{"compound": "single Ag atom adsorbed at an A-type, square-microfaceted step of Rh(111)", "method": "GGA-PBEsol", "minimum Rh distance at the step's foot [angstrom]": 2.72, "Bader charge at the foot of the step [e]": 0.08, "absolute Hirshfeld spin moment at the foot of the step [Bohr magnetons]": 0.00}